Relaxed structures from a DFT study of an O vacancy near the interface of Al2O3 on Si(001)

They can include metastable forms and reference structures, such as a clean host or a free molecule. Learned potentials proposed many of the starting structures, and made any amorphous part.

A periodic cell (Al54H4O92Si104, charge +2), relaxed in r2SCAN:
254
Lattice="10.8885 0 0 0 10.8885 0 0.0498 0.3116 31.9149" pbc="T T T"
O 4.059 7.305 0.073
Si 6.159 10.388 0.277
Si 10.377 0.69 0.539
Si 0.339 5.45 0.456
Si 5.062 6.061 0.527
Si 2.574 3.261 0.578
Si 7.812 8.714 0.586
Si 3.091 8.47 0.713
Si 1.323 1.614 1.768
Si 9.694 4.182 1.751
Si 6.796 7.01 1.823
Si 1.455 7.096 1.799
Si 9.474 9.796 1.812
Si 6.371 1.097 1.922
Si 4.014 4.462 1.931
Si 4.46 9.881 2.052
Si 8.223 5.574 3.046
Si 2.762 0.255 3.135
Si 5.358 2.906 3.113
Si 10.874 8.379 3.114
Si 8.085 0.146 3.276
Si 0.017 2.885 3.273
Si 2.651 5.717 3.322
Si 5.546 8.3 3.372
Si 6.846 4.224 4.456
Si 9.53 6.972 4.491
Si 1.386 9.721 4.484
Si 9.492 1.541 4.587
Si 4.048 1.582 4.59
Si 1.341 4.28 4.637
Si 4.083 7.001 4.653
Si 6.852 9.658 4.729
Si 0.011 0.16 5.889
Si 8.151 2.91 5.933
Si 5.479 5.578 5.892
Si 10.865 5.649 5.944
Si 2.714 8.387 5.942
Si 5.431 0.194 5.956
Si 2.716 2.923 5.981
Si 8.233 8.283 5.989
Si 1.348 1.52 7.301
Si 6.811 1.543 7.319
Si 4.122 4.259 7.302
Si 9.517 4.269 7.306
Si 6.822 6.93 7.308
Si 1.37 6.998 7.304
Si 4.073 9.713 7.324
Si 9.59 9.686 7.304
Si 2.707 0.165 8.684
Si 8.204 0.158 8.652
Si 5.453 2.904 8.681
Si 10.876 2.883 8.664
Si 2.755 5.623 8.65
Si 8.174 5.601 8.698
Si 0.034 8.348 8.69
Si 5.453 8.32 8.655
Si 4.088 1.526 10.013
Si 1.38 4.247 10
Si 9.544 6.994 10.029
Si 6.844 9.675 10.013
Si 9.537 1.515 10.067
Si 6.824 4.237 10.061
Si 4.112 6.956 10.051
Si 1.371 9.689 10.083
Si 5.494 0.184 11.342
Si 2.718 2.862 11.37
Si 8.153 2.862 11.433
Si 0.022 5.623 11.352
Si 5.509 5.62 11.431
Si 2.739 8.304 11.412
Si 8.188 8.328 11.423
Si 10.889 0.149 11.462
Si 4.139 4.18 12.688
Si 9.524 4.293 12.702
Si 4.167 9.69 12.666
Si 1.383 1.524 12.799
Si 6.807 1.481 12.828
Si 1.36 6.935 12.775
Si 6.885 6.967 12.847
Si 9.501 9.681 12.846
Si 2.8 5.519 14.008
Si 10.826 2.942 14.057
Si 5.51 8.419 14.1
Si 2.836 10.99 14.057
Si 5.429 2.859 14.165
Si 8.255 5.569 14.229
Si 10.859 8.273 14.17
Si 8.129 0.142 14.274
Si 4.134 6.966 15.262
Si 1.43 4.182 15.372
Si 1.427 9.664 15.374
Si 9.484 1.649 15.522
Si 6.813 4.184 15.543
Si 4.089 1.461 15.564
Si 9.585 6.931 15.696
Si 6.755 9.666 15.722
Si 0.445 0.593 16.422
Si 2.148 2.267 16.576
Si 2.663 8.125 16.633
Si 5.668 5.892 16.652
Si 0.51 5.791 16.774
Si 7.956 8.081 17.045
Si 5.582 0.409 17.104
Si 7.943 2.711 17.054
O 1.562 7.006 17.186
O 6.833 6.885 17.313
O 6.954 1.364 17.523
H 4.866 5.354 17.77
O 3.596 8.697 17.813
H 0.142 0.307 17.856
O 2.196 2.325 18.244
O 0.434 5.015 18.222
O 8.49 8.727 18.425
O 8.28 3.311 18.495
O 5.202 0.336 18.755
Al 1.62 0.826 19.293
Al 1.076 3.601 19.251
O 1.51 10.002 19.305
Al 7.026 0.857 19.414
Al 3.749 8.242 19.469
O 8.79 0.574 19.605
O 2.524 4.64 19.587
O 5.45 7.589 19.623
O 0.357 2.03 19.71
O 5.453 4.66 19.848
Al 1.186 6.022 19.751
O 7.95 5.584 19.874
Al 6.289 6.129 20.026
O 2.272 7.445 20.029
Al 8.659 9.608 19.956
O 10.714 7.177 20.103
Al 7.625 3.749 20.158
O 6.591 2.252 20.348
Al 0.875 8.745 20.366
O 6.922 10.153 20.384
Al 4.446 11.062 20.44
O 2.895 1.014 20.539
Al 9.831 1.573 20.623
Al 3.923 4.386 20.571
O 0.316 4.657 20.603
Al 9.146 6.604 20.709
O 4.301 9.366 20.732
O 10.186 9.581 20.833
Al 6.043 8.676 20.991
O 8.11 8.08 21.117
O 9.094 3.113 21.187
O 4.147 3.006 21.653
O 6.162 6.577 21.796
O 5.21 0.703 21.971
O 10.599 0.875 22.043
O 3.419 5.439 22.018
Al 2.837 1.876 22.08
Al 5.861 2.471 22.091
O 6.948 4.026 22.067
O 1.397 9.155 22.149
Al 10.454 4.402 22.156
O 9.113 5.677 22.26
O 1.525 3.078 22.402
Al 10.659 9.981 22.54
Al 4.699 6.377 22.738
O 6.26 9.095 22.762
O 7.387 1.632 22.919
Al 8.245 8.424 22.913
Al 6.689 10.897 22.896
Al 8.329 3.089 22.972
Al 2.202 4.596 23.016
O 0.732 5.54 23.122
Al 7.258 5.561 23.104
O 4.04 7.863 23.253
O 10.031 8.284 23.252
O 8.4 10.207 23.256
O 2.109 0.915 23.379
Al 0.439 1.771 23.435
Al 2.478 8.624 23.388
O 10.074 3.109 23.485
O 5.34 2.704 24.011
O 5.538 5.528 23.995
Al 10.915 6.936 23.991
O 7.713 7.149 24.027
Al 5.043 9.116 24.249
O 7.974 4.328 24.306
O 10.79 10.839 24.299
O 3.039 4.043 24.456
O 5.814 10.777 24.53
O 1.512 7.753 24.618
O 3.296 9.707 24.573
Al 4.807 4.184 24.755
Al 9.125 10.629 24.827
Al 2.269 11.104 25.015
Al 5.13 1.371 25.109
O 10.248 6.164 25.434
O 0.872 2.17 25.452
O 3.429 1.446 25.573
Al 8.866 5.053 25.587
Al 7.413 7.691 25.704
O 5.7 8.205 25.658
O 8.433 9.293 25.779
Al 2.386 3.091 25.894
O 8.877 1.2 25.982
Al 1.976 8.214 26.283
Al 10.265 2.349 26.435
O 1.556 10.042 26.433
O 4.574 4.365 26.538
O 1.831 4.826 26.533
O 7.745 6.062 26.49
O 5.96 1.992 26.581
O 9.911 4.049 26.643
O 3.451 7.282 26.834
Al 0.275 5.545 26.943
Al 7.53 1.489 27.207
Al 3.321 5.535 27.17
O 0.794 7.349 27.314
Al 5.132 7.984 27.391
Al 8.254 9.575 27.527
O 2.965 2.76 27.589
Al 4.817 2.845 27.701
O 7.263 8.171 27.709
Al 0.549 10.706 27.723
O 10.789 1.499 27.956
O 9.997 9.66 27.969
O 7.156 10.853 28.029
Al 7.578 6.47 28.228
O 5.657 6.47 28.325
O 4.707 9.384 28.26
O 8.104 2.506 28.427
Al 10.661 8.049 28.584
O 9.368 6.893 28.663
O 4.529 1.302 28.793
O 0.364 5.04 28.787
Al 2.8 1.57 28.855
Al 5.519 10.708 28.94
O 3.252 5.226 29.001
O 1.81 10.99 28.985
O 5.624 3.73 29.05
O 7.978 5.1 29.394
Al 4.994 5.336 29.476
Al 7.316 3.467 29.612
Al 10.917 2.046 29.68
Al 1.776 4.479 29.682
Al 9.727 5.415 29.692
O 1.693 2.683 29.779
O 0.607 8.651 29.925
O 10.015 3.359 30.483
Al 1.278 10.097 30.455
O 5.824 10.755 30.658
O 0.061 0.603 30.839
O 5.481 5.614 31.081
O 10.328 6.155 31.147
H 8.258 8.628 31.115
O 7.61 2.971 31.293
H 3.492 2.972 31.441
O 1.645 4.729 31.563
O 2.493 9.865 31.625
Si 9.115 2.988 31.889

A periodic cell (Al54H4O92Si104, charge +2), relaxed in r2SCAN:
254
Lattice="10.8885 0 0 0 10.8885 0 0.0498 0.3116 31.9149" pbc="T T T"
O 4.201 7.028 0.028
Si 8.653 2.522 0.44
Si 5.256 5.873 0.542
Si 6.151 10.407 0.461
Si 2.704 3.223 0.639
Si 0.374 5.408 0.568
Si 3.234 8.244 0.573
Si 7.871 8.739 0.614
Si 10.832 0.313 0.695
Si 7.036 1.352 1.731
Si 9.765 4.11 1.829
Si 6.95 6.944 1.813
Si 1.581 7.014 1.795
Si 1.559 1.543 1.876
Si 4.436 9.667 1.931
Si 9.58 9.664 1.92
Si 4.203 4.354 1.991
Si 5.645 2.816 3.09
Si 8.351 5.544 3.11
Si 2.97 0.147 3.173
Si 0.16 8.3 3.167
Si 8.295 0.146 3.323
Si 0.166 2.823 3.303
Si 2.825 5.669 3.325
Si 5.647 8.246 3.325
Si 6.971 4.201 4.498
Si 9.676 6.924 4.53
Si 1.533 9.683 4.52
Si 4.28 1.52 4.551
Si 1.498 4.24 4.634
Si 9.674 1.493 4.652
Si 4.228 6.964 4.668
Si 6.965 9.638 4.667
Si 0.171 0.116 5.938
Si 2.889 2.857 5.934
Si 5.606 5.545 5.92
Si 5.578 0.139 5.967
Si 8.291 2.877 5.95
Si 0.116 5.59 5.962
Si 2.848 8.338 5.96
Si 8.341 8.268 5.963
Si 1.507 1.493 7.304
Si 6.938 1.507 7.324
Si 4.234 4.215 7.298
Si 9.64 4.234 7.325
Si 6.942 6.917 7.308
Si 1.487 6.96 7.314
Si 4.196 9.681 7.332
Si 9.694 9.652 7.305
Si 2.829 0.131 8.696
Si 8.313 0.126 8.659
Si 0.114 2.846 8.662
Si 5.56 2.865 8.678
Si 2.86 5.577 8.65
Si 8.284 5.578 8.697
Si 0.13 8.309 8.687
Si 5.562 8.29 8.662
Si 4.188 1.503 10.023
Si 1.474 4.223 10.005
Si 4.203 6.929 10.044
Si 9.634 6.972 10.036
Si 6.935 9.656 10.015
Si 9.637 1.492 10.061
Si 6.916 4.217 10.051
Si 1.456 9.665 10.074
Si 5.58 0.159 11.347
Si 2.8 2.837 11.371
Si 8.235 2.837 11.422
Si 0.103 5.594 11.352
Si 5.589 5.593 11.423
Si 2.814 8.274 11.4
Si 8.265 8.305 11.422
Si 0.078 0.123 11.455
Si 4.209 4.168 12.684
Si 9.589 4.275 12.696
Si 4.227 9.673 12.653
Si 1.439 1.512 12.789
Si 6.876 1.469 12.825
Si 1.425 6.918 12.768
Si 6.945 6.952 12.837
Si 9.559 9.675 12.839
Si 2.855 5.499 14
Si 2.883 10.978 14.031
Si 10.869 2.919 14.06
Si 10.905 8.26 14.148
Si 5.554 8.397 14.088
Si 5.486 2.843 14.159
Si 8.305 5.552 14.212
Si 8.177 11.018 14.277
Si 4.169 6.956 15.258
Si 1.462 9.666 15.339
Si 1.466 4.179 15.36
Si 4.097 1.468 15.538
Si 9.508 1.643 15.54
Si 6.856 4.182 15.533
Si 9.604 6.94 15.667
Si 6.763 9.671 15.708
Si 0.483 0.588 16.401
Si 2.17 2.274 16.584
Si 5.691 5.872 16.645
Si 2.683 8.132 16.599
Si 0.526 5.808 16.726
Si 7.949 8.076 17.009
Si 5.546 0.415 17.084
Si 7.938 2.705 17.066
O 1.577 7.018 17.144
O 6.836 6.883 17.303
O 6.903 1.384 17.513
H 0.18 0.263 17.826
H 4.91 5.308 17.766
O 3.576 8.714 17.804
O 0.423 5.04 18.172
O 2.204 2.333 18.258
O 8.459 8.722 18.394
O 8.239 3.29 18.529
O 5.125 0.383 18.74
Al 1.016 3.616 19.208
Al 1.554 0.838 19.277
O 1.473 10.009 19.296
Al 6.927 0.886 19.395
O 8.687 0.583 19.547
Al 3.653 8.259 19.462
O 0.261 2.048 19.593
O 2.437 4.656 19.632
Al 1.092 6.022 19.744
O 5.346 7.577 19.652
O 5.353 4.652 19.886
O 7.844 5.576 19.894
Al 8.553 9.619 19.9
O 2.179 7.455 20.019
Al 6.184 6.123 20.074
O 10.626 7.175 20.106
Al 7.543 3.755 20.17
Al 0.783 8.757 20.324
O 6.83 10.169 20.345
Al 4.353 0.21 20.427
O 6.514 2.261 20.373
Al 9.733 1.614 20.504
O 0.164 4.648 20.513
O 2.784 1.018 20.584
Al 3.826 4.391 20.617
Al 9.051 6.604 20.706
O 4.212 9.4 20.706
O 10.079 9.567 20.745
Al 5.944 8.714 20.959
O 7.966 8.069 21.084
O 9.012 3.11 21.203
O 4.049 3.007 21.697
O 6.041 6.539 21.843
O 10.537 0.857 21.871
O 5.129 0.718 21.966
Al 2.726 1.892 22.116
Al 5.771 2.492 22.12
O 6.87 4.028 22.095
Al 10.386 4.365 22.096
O 3.325 5.418 22.084
O 1.271 9.213 22.114
O 1.396 3.09 22.293
O 9.064 5.684 22.266
Al 10.487 9.988 22.448
O 6.136 9.112 22.744
Al 4.571 6.41 22.782
Al 8.079 8.419 22.88
Al 6.589 10.917 22.881
O 7.287 1.656 22.98
Al 8.252 3.102 23.007
Al 2.097 4.54 23.032
O 0.673 5.532 23.016
Al 7.101 5.553 23.13
O 9.886 8.318 23.125
O 3.917 7.919 23.243
O 8.28 10.212 23.161
Al 0.25 1.676 23.304
Al 2.364 8.715 23.353
O 1.983 1.078 23.539
O 10.018 3.08 23.488
Al 10.799 6.962 23.74
O 5.223 2.747 24.037
O 7.55 7.144 24.012
O 5.363 5.528 24.051
Al 4.915 9.175 24.238
O 10.581 10.943 24.176
O 7.854 4.331 24.342
O 1.392 7.756 24.512
O 3.18 9.793 24.546
O 5.741 10.806 24.532
O 2.796 3.944 24.552
Al 4.589 4.187 24.79
Al 8.966 10.613 24.767
O 10.069 6.172 25.118
Al 2.215 0.329 25.187
Al 5.151 1.425 25.16
Al 8.682 5.168 25.579
O 8.421 9.171 25.649
O 3.493 1.488 25.731
Al 7.278 7.781 25.68
O 5.547 8.274 25.67
Al 2.277 2.955 26.097
O 8.515 0.747 26.165
O 1.037 1.607 26.154
Al 1.874 8.272 26.177
O 1.486 10.008 26.435
Al 0.184 5.718 26.483
O 7.647 6.214 26.534
O 5.935 2.126 26.632
O 4.398 4.428 26.574
O 1.65 4.803 26.661
O 9.823 4.426 26.783
O 3.297 7.328 26.877
O 0.588 7.352 27.058
Al 3.146 5.574 27.247
Al 7.472 1.593 27.277
Al 8.2 9.914 27.312
Al 0.443 0.328 27.377
Al 4.993 8.128 27.423
Al 4.74 2.916 27.733
O 7.192 8.441 27.657
O 2.896 2.876 27.798
O 9.985 9.948 27.795
Al 9.839 3.339 28.137
Al 7.505 6.783 28.233
O 7.118 11.055 28.249
O 8.101 2.934 28.261
Al 10.61 8.331 28.273
O 4.631 9.53 28.332
O 5.56 6.665 28.414
O 10.477 1.73 28.492
O 9.329 7.217 28.679
O 4.526 1.39 28.89
O 1.633 11.158 28.915
Al 2.804 1.604 28.976
O 5.575 3.896 28.981
O 3.071 5.269 29.105
Al 5.52 10.78 29.108
O 10.78 4.509 29.247
O 7.965 5.419 29.38
Al 4.867 5.469 29.514
O 0.827 8.457 29.535
Al 7.231 3.838 29.575
Al 1.641 4.35 29.842
Al 9.646 5.889 29.788
Al 0.263 1.486 30.102
O 1.686 2.567 30.064
Al 1.595 9.788 30.172
O 5.839 10.848 30.814
O 7.984 3.292 31.002
O 5.633 5.425 31.058
H 8.365 8.689 31.145
O 0.521 10.921 31.121
O 2.874 9.481 31.234
O 10.425 6.27 31.254
H 3.6 3.024 31.439
O 10.021 1.854 31.687
O 1.649 4.661 31.677

A periodic cell (Al54H4O92Si104, charge +2), relaxed in r2SCAN:
254
Lattice="10.8885 0 0 0 10.8885 0 0.0498 0.3116 31.9149" pbc="T T T"
O 4.194 7.083 0.034
Si 8.591 2.583 0.401
Si 6.159 10.422 0.444
Si 0.321 5.42 0.546
Si 5.251 5.928 0.539
Si 2.659 3.28 0.58
Si 3.223 8.288 0.585
Si 7.878 8.766 0.618
Si 10.857 0.375 0.7
Si 6.998 1.399 1.7
Si 9.727 4.137 1.83
Si 1.544 7.045 1.761
Si 6.94 6.987 1.823
Si 1.558 1.609 1.882
Si 4.177 4.386 1.949
Si 4.435 9.708 1.93
Si 9.593 9.707 1.9
Si 5.615 2.856 3.072
Si 8.338 5.585 3.115
Si 2.968 0.194 3.167
Si 0.151 8.334 3.158
Si 8.29 0.197 3.289
Si 0.138 2.86 3.304
Si 2.798 5.699 3.29
Si 5.642 8.29 3.329
Si 6.951 4.234 4.488
Si 9.667 6.964 4.529
Si 1.526 9.719 4.508
Si 9.658 1.522 4.649
Si 4.269 1.562 4.551
Si 1.48 4.281 4.623
Si 4.208 6.992 4.644
Si 6.966 9.688 4.654
Si 0.16 0.144 5.932
Si 2.872 2.897 5.927
Si 8.276 2.91 5.943
Si 5.587 5.579 5.909
Si 2.839 8.369 5.948
Si 5.575 0.179 5.961
Si 0.106 5.629 5.959
Si 8.332 8.311 5.957
Si 1.496 1.526 7.297
Si 6.93 1.541 7.326
Si 4.222 4.25 7.294
Si 9.63 4.267 7.318
Si 1.481 6.995 7.313
Si 6.93 6.952 7.296
Si 4.192 9.712 7.321
Si 9.688 9.684 7.307
Si 2.823 0.162 8.687
Si 8.307 0.158 8.66
Si 0.104 2.878 8.658
Si 5.551 2.899 8.676
Si 2.853 5.611 8.651
Si 8.274 5.612 8.689
Si 0.124 8.34 8.689
Si 5.556 8.322 8.658
Si 4.183 1.531 10.021
Si 6.91 4.249 10.049
Si 1.468 4.252 10.005
Si 4.199 6.959 10.044
Si 9.628 7 10.035
Si 6.931 9.685 10.016
Si 9.633 1.522 10.062
Si 1.455 9.696 10.073
Si 5.575 0.186 11.348
Si 2.796 2.865 11.373
Si 8.23 2.867 11.422
Si 0.097 5.623 11.353
Si 5.585 5.622 11.425
Si 2.812 8.305 11.402
Si 8.261 8.333 11.425
Si 0.077 0.152 11.457
Si 4.207 4.194 12.688
Si 9.586 4.301 12.698
Si 4.227 9.699 12.66
Si 1.439 1.536 12.795
Si 6.874 1.495 12.827
Si 1.423 6.945 12.77
Si 6.942 6.977 12.843
Si 9.561 9.698 12.842
Si 2.853 5.528 14.005
Si 2.883 11 14.043
Si 10.869 2.946 14.062
Si 5.553 8.421 14.098
Si 5.486 2.868 14.164
Si 8.303 5.576 14.218
Si 10.907 8.283 14.156
Si 8.178 0.154 14.278
Si 4.168 6.979 15.271
Si 1.466 4.204 15.364
Si 1.466 9.681 15.356
Si 4.104 1.489 15.548
Si 9.511 1.666 15.54
Si 6.858 4.203 15.543
Si 9.608 6.957 15.676
Si 6.775 9.689 15.716
Si 0.488 0.613 16.401
Si 2.172 2.298 16.584
Si 2.682 8.144 16.625
Si 0.524 5.82 16.743
Si 5.693 5.895 16.654
Si 7.96 8.091 17.025
Si 5.561 0.431 17.086
Si 7.948 2.724 17.072
O 1.577 7.026 17.173
O 6.838 6.906 17.313
O 6.918 1.399 17.52
H 0.186 0.307 17.832
H 4.913 5.333 17.777
O 3.573 8.723 17.834
O 0.414 5.046 18.191
O 2.185 2.354 18.259
O 8.476 8.72 18.417
O 8.257 3.299 18.538
O 5.147 0.386 18.744
Al 1.018 3.628 19.225
Al 1.558 0.846 19.271
O 1.44 10.02 19.312
Al 6.947 0.886 19.398
Al 3.675 8.258 19.487
O 8.71 0.58 19.55
O 0.281 2.059 19.646
O 2.442 4.671 19.632
Al 1.101 6.036 19.749
O 5.369 7.587 19.677
O 5.362 4.67 19.898
O 7.859 5.587 19.9
Al 8.573 9.623 19.921
O 2.193 7.462 20.042
Al 6.202 6.132 20.093
O 10.631 7.184 20.104
Al 7.556 3.763 20.178
Al 0.787 8.756 20.343
O 6.848 10.17 20.346
Al 4.384 0.21 20.43
O 6.54 2.263 20.38
Al 9.731 1.62 20.52
O 0.184 4.671 20.549
O 2.814 1.022 20.555
Al 3.83 4.407 20.617
Al 9.057 6.624 20.717
O 4.23 9.404 20.73
O 10.08 9.547 20.805
Al 5.971 8.724 20.988
O 7.992 8.087 21.125
O 9.018 3.123 21.213
O 4.079 3.013 21.664
O 10.487 0.84 21.904
O 6.075 6.543 21.864
O 5.15 0.721 21.975
Al 2.767 1.907 22.078
Al 5.784 2.491 22.124
O 6.874 4.029 22.119
Al 10.364 4.419 22.118
O 3.318 5.408 22.107
O 1.293 9.188 22.131
O 1.423 3.096 22.299
O 9.032 5.697 22.274
Al 10.532 9.967 22.493
Al 4.605 6.362 22.791
O 6.18 9.137 22.768
Al 8.134 8.452 22.919
O 7.287 1.673 23.014
Al 8.26 3.112 23.022
Al 6.599 10.937 22.95
Al 2.077 4.559 23.075
O 0.637 5.543 23.089
Al 0.297 1.74 23.22
Al 7.152 5.569 23.152
O 3.962 7.877 23.235
O 9.932 8.311 23.247
Al 2.392 8.625 23.336
O 8.33 10.247 23.261
O 1.981 1.045 23.436
O 10.038 3.093 23.483
O 5.129 2.691 24.043
Al 10.826 6.945 23.952
O 7.592 7.186 24.04
O 5.397 5.488 24.059
Al 4.93 9.145 24.231
O 10.721 10.952 24.243
O 7.917 4.356 24.349
O 3.186 9.763 24.474
O 2.784 3.942 24.573
O 1.447 7.749 24.571
O 5.673 10.81 24.552
Al 4.585 4.166 24.804
Al 9.066 10.705 24.838
Al 2.094 11.066 25.009
Al 4.887 1.359 25.135
O 10.179 6.176 25.386
Al 8.784 5.121 25.626
O 3.194 1.424 25.676
Al 7.299 7.798 25.7
O 5.563 8.261 25.663
O 8.341 9.361 25.762
O 8.761 1.176 26.059
Al 2.156 2.991 26.142
Al 1.875 8.231 26.25
O 0.654 1.866 26.407
O 1.454 10.024 26.397
O 7.705 6.203 26.51
O 5.738 1.972 26.593
O 4.477 4.421 26.58
O 9.866 4.175 26.708
O 1.735 4.802 26.678
Al 0.186 5.577 26.933
O 3.345 7.328 26.889
Al 7.325 1.486 27.1
Al 9.81 2.455 27.097
Al 3.236 5.569 27.244
O 0.657 7.354 27.205
Al 5.035 8.1 27.435
Al 8.211 9.71 27.521
Al 0.496 11.123 27.523
O 7.122 8.343 27.665
O 2.943 2.843 27.756
Al 4.751 2.914 27.764
O 9.993 9.873 27.82
O 8.096 2.765 27.972
O 7.103 10.971 28.122
Al 7.497 6.688 28.214
O 4.641 9.502 28.33
O 5.595 6.593 28.391
Al 10.647 8.301 28.387
O 10.332 1.486 28.542
O 9.249 7.318 28.722
O 0.224 5.158 28.909
O 1.764 11.106 28.868
O 4.501 1.403 28.965
Al 2.765 1.655 29.002
O 5.71 3.836 28.957
O 3.212 5.238 29.088
Al 5.479 10.78 29.101
O 8.068 5.318 29.25
Al 7.446 3.687 29.327
Al 4.988 5.386 29.517
Al 1.668 4.514 29.735
Al 9.692 5.917 29.703
O 0.756 8.535 29.715
O 1.518 2.701 29.912
Al 0.068 1.671 30.142
Al 1.598 9.885 30.22
O 5.913 10.824 30.777
O 8.054 3.22 30.861
O 5.672 5.479 31.08
H 8.356 8.715 31.145
O 0.554 11.094 31.088
O 10.266 6.188 31.283
O 2.881 9.57 31.273
H 3.504 3.035 31.359
O 1.613 4.717 31.619
O 9.998 1.922 31.747
